DFT results

| Compound | Space group | Functional | Remark | Energy of mixing from Y2FeZnC and Y2MnZnC in the P4/mmm structure [meV/atom] |
|---|---|---|---|---|
| Y4MnFeZn2C2 | I4/mmm | PBEsol | doubtful: the cell and its end members may not have kept one structure | -3.699 |